Re4S5Se2Te in P3m1; DFT-LDA (remark: doubtful: it includes the strain energy of another functional's geometry); enthalpy of formation -0.28 eV atom⁻¹